Computed values

crystal & symmetry & case & theory & remark & result \\
\hline
gas-phase dissociative electron attachment e⁻ + AlH2(NHtBu) → AlH(NHtBu) + H⁻ & - & - & ωB97M-V//ωB97X-D3(BJ) & not checked against measurements & thermodynamic threshold energy at 0 K 2.95 eV \\
Cu(100) with a terrace Cl coverage of 1.0 nm⁻² & - & etch step *CuCl + *Cl → CuCl2(g) (the Cu is an adatom, and takes Cl from the terrace), lateral cell area of 1.01 nm² & r²SCAN+rVV10 & not checked against measurements & ΔE$_{rxn}$ (to adsorbed products) 0.05 eV \\
gaseous NbF2Cl & - & name: chlorodifluoroniobium & binary-encounter-Bethe (BEB) theory on Hartree-Fock orbitals with an ωB97M-V threshold & not checked against measurements; Hartree-Fock's electronic state may differ from DFT's & electron-impact ionisation rate coefficient for Maxwellian electrons at kT = 2 eV 1.9e-16 m³/s; electron-impact ionisation rate coefficient for Maxwellian electrons at kT = 3 eV 1.5e-15 m³/s; electron-impact ionisation rate coefficient for Maxwellian electrons at kT = 5 eV 1e-14 m³/s; electron-impact ionisation rate coefficient for Maxwellian electrons at kT = 10 eV 5.5e-14 m³/s \\
gaseous Mg(allyl)⁻ & - & singlet, anion of: (allyl)magnesium & ωB97X-D3(BJ) & - & shortest Mg–C bond length (central atom to ligand) 2.698 Å; largest Mg–C separation between centre and ligand 2.751 Å \\
protolysis reaction MoCl5(g) + (CH3)2NNH2(g) → Mo(CH3N(CH3)NH)Cl4(g) + HCl(g) & - & - & PW6B95-D3(BJ)//ωB97X-D3(BJ) & the same calculation in ωB97M-V missed its lab check on activation energies & enthalpic barrier at 298 K from infinitely separated reactants along the doublet reaction path -46.6 kJ/mol \\
dissociation of SiOC(CH$_3$)(CHC(CH$_3$)(O))* into acac* and Si* on Ir(111) & - & acac: acetylacetonate & r²SCAN+rVV10//rev-vdW-DF2 & not checked against measurements & reaction energy with each species adsorbed separately 0.34 eV \\
V_O–H complex near the a-HfO$_2$/a-In$_3$GaZn$_2$O$_8$ interface & - & a-HfO$_2$ side of interface 1, d = 0.1 Å & HSE06 hybrid DFT & one site in one model; a lower structure may be missing; the passivant doesn't stay bonded at the defect; includes a wider rearrangement of the stack; not checked against measurements & E$_{bind}$ of H (isolated-atom reference, positive = stable against loss of the atom), same charge +2 with and without the atom 2.20 eV; E$_b$(H) at E$_F$ = E$_V$ of a-In$_3$GaZn$_2$O$_8$ (vs. free H atom, E$_b$ > 0 means bound) 5.58 eV; H binding energy with E$_F$ at midgap of a-In$_3$GaZn$_2$O$_8$ (free-atom reference, positive = bound) 4.45 eV; energy released on binding a free H atom, with the Fermi level at the conduction-band minimum of amorphous In$_3$GaZn$_2$O$_8$ 3.32 eV \\
α-quartz SiO$_2$(0001) (9.7 geminal silanols per nm²) with adsorbed XeF$_2$ & - & coverage 0.70 × 10¹⁴ cm⁻², molecular state & r²SCAN+rVV10 & this method missed its lab check & ΔE$_{ads}$ (negative means binding) -0.38 eV \\
cubic SrTiO$_3$ & Pm$\bar{3}$m & cubic perovskite, (001)[100] shear, remaining stress components relaxed & RPBE & in r2SCAN the structure is unstable, or nearly so, even before it's strained & τ$_{true}$(γ = 21%) 22.1 GPa; τ$_{true}$(γ = 24.5%) 24.7 GPa; τ$_{true}$(γ = 28%) 26.1 GPa; τ$_{true}$(γ = 29.5%) 26.2 GPa; τ$_{true}$(γ = 31.5%) 26.0 GPa; τ$_{true}$(γ = 35%) 24.7 GPa \\
orthorhombic TaRuB & Pmma & r2SCAN-relaxed structure, b < c < a & r2SCAN meta-GGA & - & ρλ along the a axis at constant λ 19.9 ×10⁻¹⁶ Ω m²; b-axis ρ₀λ figure of merit in the constant-mean-free-path approximation 6.41 ×10⁻¹⁶ Ω m²; (ρ₀λ)_c, constant mean free path 68.6 ×10⁻¹⁶ Ω m²; ρλ (constant λ, from direction-averaged σ) 13.6 ×10⁻¹⁶ Ω m² \\
amorphous phase of InGaZnO$_4$ (3 K/ps quench) & - & Ga atom (bonded to 4 O; 3.65 Å from the defect) at an O vacancy (charge 0; the missing O was bonded to 1 In and 2 Ga; nearest metals Ga at 1.5 Å, Ga at 1.7 Å, In at 2.4 Å, In at 3.2 Å and Ga at 3.6 Å) & r2SCAN meta-GGA & not checked against measurements; a learned potential made the glass; with the core hole its sign may differ & Ga 1s binding energy shift in the initial-state approximation, relative to the Ga mean in the pristine film -0.09 eV; Ga 1s binding energy shift in the initial-state approximation, relative to the same atom without the defect -0.08 eV \\
a-In–Ga–Zn–O with cation ratio In:Ga:Zn = 1:2:1 & - & O atom (neighbours Ga at 1.83 Å (which has 4 O), Ga at 1.85 Å (4 O), Zn at 1.99 Å (4 O); 3.11 Å from the defect) at an O vacancy (charge +2; the missing O was bonded to 3 Ga; nearest metals Ga at 2.5 Å, Ga at 2.6 Å, Ga at 2.8 Å, Zn at 3.5 Å and Ga at 3.6 Å) & LAK with a full core hole on r²SCAN geometries & such values missed their lab check; a learned potential made the glass; includes a lasting rearrangement of the glass & shift in the O K-edge absorption threshold with respect to the same atom without the defect -0.46 eV; defect-induced shift of the same atom's O K-edge absorption centroid -0.24 eV \\